Computed values

Within HSE06, cubic Cd3 Mg1 S4 (space group No. 215) (-2.4% equibiaxial strain in (001)) is found to have a computed smallest direct gap of 2.625 eV, an energy relative to the unstrained cell of 4.900 meV/atom and a mean in-plane stress, positive in tension of -1.347 GPa.
rhombohedral Hg3 Mg1 Te5 Zn1 (space group No. 160) (external pressure of 4.5 GPa) was studied in PBEsol (remark: doubtful: the gap is so narrow that the bands may be crossed or inverted), where its computed smallest direct gap equals 0.044 eV.
Within r2SCANh, orthorhombic Ge1 O8 Sn3 (space group No. 47) is found to have a computed smallest direct gap of 2.450 eV.
Within r2SCAN50, hexagonal BiTeBr (bismuth tellurobromide) (space group No. 186) is found to have a computed smallest direct gap of 3.566 eV. As measured, BiTeBr (P3m1) has a smallest direct gap of 0.5 eV (295 K, absorption edge).
tetragonal Ag1 Cu1 Sc2 Se4 (space group No. 121) was studied in evGW0@r2SCAN, where its computed smallest direct gap equals 2.543 eV.
Within HISS, monoclinic Ag2 Ga2 Se1 Te3 (space group No. 5) is found to have a computed smallest direct gap of 1.668 eV and a hole mass (harmonic mean over directions) of 0.257 m_e.
Within HSE06, K2MgGeTe4 (space group I-42m) (on the lattice of K2MgSnTe4) is found to have a computed smallest direct gap of 1.595 eV.
Within HISS, La3O4Br (space group P4/mmm) is found to have a computed smallest direct gap of 4.721 eV.
Within GW (G₀W₀@PBE), CuNCO (space group Cmcm) is found to have a computed smallest direct gap of 3.486 eV.
Within GLLB-SC, MgCdO2 (space group R-3m) (+1.6% biaxial strain in the (0001) plane) is found to have a computed smallest direct gap of 3.556 eV.
Within HSE06, monoclinic Cd1 Cu1 Ga1 S3 (space group No. 8) (+3% equibiaxial strain in (001)) is found to have a computed smallest direct gap of 1.338 eV, an energy relative to the unstrained cell of 10.79 meV/atom and a mean in-plane stress, positive in tension of 2.691 GPa.
Within QSGW, NbPtIn (space group F-43m) is found to have a computed smallest direct gap of 0.922 eV.